First-principles data

1. Bi2SbSe4 [Imma]: r2SCAN ρ 6.852 g/cc, average distance from each atom to its closest neighbor 2.926 Å, unit-cell parameter a 8.286 Å, b 11.61 Å, lattice constant c 8.625 Å, average distance from the Se site to its first coordination shell 2.959 Å
2. Pd5Al3 [Cmmm]: PBEsol ρ 9.000 g/cc, average distance from each atom to its closest neighbor 2.583 Å, unit-cell parameter a 7.166 Å, b 8.010 Å, lattice constant c 3.941 Å, average Pd-site bond length (8 nearest neighbors) 2.677 Å [experiment: Pd5Al3 (Pbam): density = 9.073 g/cm³ (X-ray)]
3. IrNi6Cu5 intermetallic [Immm]: PBEsol ρ 10.77 g/cc, average distance from each atom to its closest neighbor 2.476 Å, unit-cell parameter a 3.533 Å, b 7.075 Å, lattice constant c 10.63 Å, average Ir-site bond length (12 nearest neighbors) 2.513 Å
4. Nb3MoCo2Cu2 intermetallic [P4mm]: r2SCAN ρ 9.017 g/cc, average distance from each atom to its closest neighbor 2.560 Å, unit-cell parameter a 4.405 Å, lattice constant c 5.880 Å, average Nb-site bond length (14 nearest neighbors) 2.874 Å